DFT results

FeC6N6H8O2 [C2/m] by MGGAC → largest spin moment on one atom 3.723 μB
ZnCo₄Si₃ [R3, #146] by PBEsol → density of states within about 0.4 eV of the Fermi level 0.698 states/eV per atom, spin polarisation near the Fermi level -23.49 %, largest spin moment on one atom 0.444 μB